Simulation summary

tetragonal Er2Mg2Ru (I4/mmm) | DFT (r2SCAN) | interband ε2 (3 eV): 9.9 | interband ε2 (5 eV): 6.6
tetragonal La2Pd3ZnP4 (P-4m2) | DFT (r2SCAN) | interband ε2 (0.5 eV): 65 | interband ε2 (0.75 eV): 39 | interband ε2 (1 eV): 25 | interband ε2 (1.25 eV): 15 | interband ε2 (1.5 eV): 13 | interband ε2 (2 eV): 13
Pd3AuSn6 (R-3m) | DFT (r2SCAN) | interband ε2 (0.5 eV): 66 | interband ε2 (0.75 eV): 48 | interband ε2 (1 eV): 42 | interband ε2 (1.25 eV): 33 | interband ε2 (1.5 eV): 27 | interband ε2 (2 eV): 25
hexagonal LaRh3Pd2 (P6/mmm) | DFT (r2SCAN) | interband ε2 (3 eV): 12 | interband ε2 (5 eV): 7.2
cubic WFe4Ru (F-43m) | DFT (r2SCAN) | interband ε2 (3 eV): 21 | interband ε2 (5 eV): 12
tetragonal Fe2PtGe (P4/mmm) | DFT (r2SCAN) | interband ε2 (3 eV): 13 | interband ε2 (5 eV): 9.5
NiPt3Ge2 (Ibam) | DFT (r2SCAN) | interband ε2 (3 eV): 14 | interband ε2 (5 eV): 9.2
monoclinic Ga5Al2 (C2/c) | DFT (r2SCAN) | interband ε2 (3 eV): 10 | interband ε2 (5 eV): 1.7
tetragonal CaMgIn6 (P4/mmm) | DFT (r2SCAN) | interband ε2 (0.5 eV): 112 | interband ε2 (0.75 eV): 82 | interband ε2 (1 eV): 65 | interband ε2 (1.25 eV): 40 | interband ε2 (1.5 eV): 25 | interband ε2 (2 eV): 13
rhombohedral La4MgGa2 (R-3m) | DFT (r2SCAN) | interband ε2 (0.5 eV): 38 | interband ε2 (0.75 eV): 43 | interband ε2 (1 eV): 33 | interband ε2 (1.25 eV): 29 | interband ε2 (1.5 eV): 28 | interband ε2 (2 eV): 20
monoclinic La4Ge5Si2 (P2/m) | DFT (r2SCAN) | interband ε2 (3 eV): 15 | interband ε2 (5 eV): 8.1
rhombohedral LaPt3 (R-3m) | DFT (r2SCAN) | interband ε2 (0.5 eV): 83 | interband ε2 (0.75 eV): 48 | interband ε2 (1 eV): 31 | interband ε2 (1.25 eV): 33 | interband ε2 (1.5 eV): 34 | interband ε2 (2 eV): 25